First-principles data

1. vacuum-separated Hf₀.₅Zr₀.₅O₂ (100) slab containing 6 cation planes and constructed from the non-centrosymmetric orthorhombic structure (space group Pca2_1), polar axis c, Hf and Zr in alternate planes, 1×2 cell, bare, doped with 1 Ta for Hf and 1 N for O per 51 Å² cell, dopants in the outermost cation layer at the face with the lower vacuum level before doping: one-shot HSE06 on r2SCAN+rVV10 orbitals and geometries (remark: the same calculation in r2SCAN+rVV10 missed its lab check; the doped film is only metastable; the doped film is only metastable with the dopants in the middle) segregation energy from the film center, negative if favorable -0.683 eV per Ta